Computed values

[r2SCAN on HSE06 geometries] baddeleyite (ZrO2), Sr–Ta defect pair (SrZr–TaZr), charge 0, spin 1/2, about C1 symmetry, nucleus: Zr with 7 O at 2.04 to 2.31 Å, 3.91 Å from the atom with the most spin (remark: this charge is never the stable one; the sign means little, as η is near 1): ⁹¹Zr quadrupole coupling constant CQ = 23.0 MHz
[DD-PBE0 on HSE06 geometries] ordered Hf0.5Zr0.5O2 [Pc, #7], C–W defect pair (CO–WHf), polar orthorhombic phase, Hf and Zr in alternate (001) planes, charge -1, spin 1/2, on the O site with 1 Hf and 2 Zr at a mean 2.11 Å, about C1 symmetry, nucleus: Zr with 6 O at 2.10 to 2.28 Å and 1 C at 2.15 Å, 3.53 Å from the atom with the most spin (remark: not checked against measurements): ⁹¹Zr quadrupole coupling constant CQ = -24.4 MHz